DFT results

* surface step H2O* + F* → HF* + OH* on an Mo(110) slab carrying 10.7 preadsorbed F atoms per nm², 1.12 nm² cell: optB88-vdW//rev-vdW-DF2 (remark: the same calculation in rev-vdW-DF2 missed its lab check on clean surfaces' barriers; the layer rearranges into a higher form than its reference, and a lower one may exist; the layer has a lower arrangement that the search missed) activation barrier from the separately adsorbed reactants 0.77 eV
* elementary step CCHCH2CC* + O* → CCHCHCC* + OH* on Ru(0001): r2SCAN+rVV10//rev-vdW-DF2 (remark: the same calculation in rev-vdW-DF2 missed its lab check) activation barrier from the separately adsorbed reactants 1.75 eV